First-principles data

Crystal & Case & Method & Remark & Result \\
\hline
amorphous Fe67Hf8B25 alloy & - & r2SCAN meta-GGA & a learned potential made the glass & isochoric specific heat capacity from harmonic phonons at 500 K 0.426 J g⁻¹ K⁻¹; isochoric specific heat capacity from harmonic phonons at 600 K 0.434 J g⁻¹ K⁻¹ \\
amorphous Ca70Zr20La10 alloy (at.%) & - & r2SCAN meta-GGA & a learned potential made the glass; the alloy has partly unmixed; some cells are partly ordered & isochoric specific heat capacity from harmonic phonons at 100 K 0.331 J g⁻¹ K⁻¹; isochoric specific heat capacity from harmonic phonons at 150 K 0.373 J g⁻¹ K⁻¹; isochoric specific heat capacity from harmonic phonons at 200 K 0.390 J g⁻¹ K⁻¹; isochoric specific heat capacity from harmonic phonons at 250 K 0.399 J g⁻¹ K⁻¹; isochoric specific heat capacity from harmonic phonons at 300 K 0.403 J g⁻¹ K⁻¹; isochoric specific heat capacity from harmonic phonons at 400 K 0.408 J g⁻¹ K⁻¹ \\
amorphous Ge19Se49S32 & - & r2SCAN+rVV10 & a learned potential made the glass; its conductivities tend to be high & 300 K min. thermal conductivity (Cahill-Pohl) 0.25 W/mK; high-temperature minimum thermal conductivity (Cahill model) 0.26 W/mK; longitudinal acoustic velocity 2.11 km/s; S-wave velocity 1.14 km/s \\
a-N57.14Si42.86 & P atom occupying a Si site, mean over sites, Fermi level at the valence band's top, against black P and Si & r2SCAN meta-GGA & the same calculation in HSE06 failed its lab check in oxides; a learned potential made the glass & E_f (q = +1) 1.19 eV; E_f (q = 0) 3.21 eV; E_f (q = -1) 5.33 eV \\